Calculated properties

Compound, Space group, Case, Theory, Remark, Calculated energy gap [eV]
trigonal ZrW2Mo3N6, "P312, #149", -, HSE06, -, 0.0
trigonal Ba6As4BiSb, "P31m, #157", -, r2SCANh, -, 0.8
orthorhombic HfTi2Se, "Cmcm, #63", "(110) surface plane, 9.9 Å thick", HSE06, -, 0.0
B2PSb, R3m, "(11-20) surface, 10.4 Å film", vdW-DF-cx, doubtful: the gap is so narrow that the bands may be crossed or inverted, 0.1
tetragonal Ba3Sr4, "I4/mmm, #139", "(101) surface plane, 9.5 Å thick", r²SCAN, -, 0.0
hexagonal Sc3RuRh2Ga3, "P-62m, #189", "(10-10) surface plane, 18.9 Å thick", r2SCAN+SOC, -, 0.0
monoclinic Ba2In3Bi2, "C2/m, #12", -, HSE06, -, 0.0
Sc4SbBi3, P2/c, -, PBEsol, -, 0.0
monoclinic CdZnS2, "Cm, #8", -, PBEsol, -, 1.4
monoclinic Sr3AlGaAs4, "C2, #5", -, HSE06, -, 1.6
Fe9Al2In10, C2, -, HSE03, -, 0.0
LaAuCu2, -, "(11-20)-cut slab, roughly 9 angstroms thick, using the ordered phase's crystallographic axes, outermost gold atoms replaced by silver", HSE06, -, 0.0
tetragonal WPtNi2, "I-4m2, #119", "(100) surface plane, 7.3 Å thick", LDA, -, 0.0
monoclinic Ca3Ni2Sn4, "C2/m, #12", "(010) surface plane, 4.6 Å thick", PBEsol, -, 0.0
hexagonal MgLaZn, "P-62m, #189", -, HSE06, -, 0.0
MgRh4Ge6, I-42m, "(001) surface, 13.6 Å film", PBEsol, -, 0.0
BaLa8Ir4, C2/m, "(110) surface, 12.3 Å film", HSE06, -, 0.0
tetragonal DyNi2Si2, "I4/mmm, #139", -, HISS, -, 0.0
Zn3S2Se, P3m1, -, HSE06@PBE, -, 2.6
monoclinic AsP3, "Cm, #8", "free-standing 2D crystal, 4 layers thick", rVV10, -, 0.2
monoclinic Ga2NP, "Cm, #8", -, PBEsol, -, 0.0
tetragonal Cs4K4TeSe3, "I4mm, #107", -, evGW0@r2SCAN, -, 3.3
tetragonal MgSc2Ir, "P4/mmm, #123", "(110) surface plane, 4.4 Å thick", HSE03, -, 0.0
Ni3Si4, R-3m, -, HSE06, -, 0.0
CaRuSn, -, "(100)-cut slab, roughly 9 angstroms thick, using the ordered phase's crystallographic axes, outermost calcium atoms replaced by yttrium", r²SCAN, -, 0.0
HfZrSn, P-62m, "(10-10) surface, 6.7 Å film", TM, -, 0.0
trigonal YAlSi2, "P-3m1, #164", -, r2SCAN+SOC, -, 0.0
triclinic Au3GeSb, "P-1, #2", "(100) surface plane, 8.5 Å thick", HSEsol, -, 0.0
tetragonal V4Al3, "I4/mmm, #139", "(100) surface plane, 6.2 Å thick", HISS, -, 0.0
Ti4Nb4Ir, I4/mmm, "(100) surface, 9.6 Å film", HSEsol, -, 0.0
rhombohedral RbICl6, "R-3m, #166", -, LDA, -, 1.2
rhombohedral BaMoF6, "R-3m, #166", "(11-20) surface plane, 3.7 Å thick", HISS, -, 3.7